First-principles data

amorphous SiO2 with 4.1 OH per nm², reaction Ru(C6H6)(chd) → Ru(C6H6)* + chd (with further changes of bonds; Ru(C6H6)(chd) = (benzene)(1,3-cyclohexadiene)ruthenium), 1.45 nm² cell, gas at 10 Pa / transition-state theory on r2SCAN+rVV10 (remark: this method missed its lab check on sticking probabilities; a lower path may exist; one patch of a glass that a learned potential made; other bonds change too; the products lie above the transition state; the slab has a lower form) / Arrhenius activation energy of the reaction from the adsorbed state at 250 °C: 1.52 eV / log10 of the prefactor of the reaction from the adsorbed state in s⁻¹ at 250 °C: 12.8 / common logarithm of the forward reaction rate coefficient (per second, from the adsorbed state) at 250 °C: -1.8 / log10 of the reaction probability at 250 °C: -10.6
amorphous InGaZnO4 (cooled at 3 K/ps), In atom (neighbours O at 2.05, 2.10, 2.14, 2.25 and 2.29 Å; H at 1.97 Å; nearest metal Ga at 2.96 Å; 1.97 Å from the defect) at an O vacancy holding two H (charge 0; as two H on metals; the missing O was bonded to 3 In and 1 Zn; nearest metals Zn at 1.9 Å, In at 2.2 Å, In at 2.2 Å, In at 2.3 Å and Ga at 3.1 Å) / r²SCAN (remark: not checked against measurements; a learned potential made the glass; with the core hole its sign may differ) / initial-state ΔBE(In 1s) vs. the In mean in the defect-free film: -0.18 eV / initial-state In 1s core-level shift (CLS) from the same atom's binding energy in the pristine structure: 0.32 eV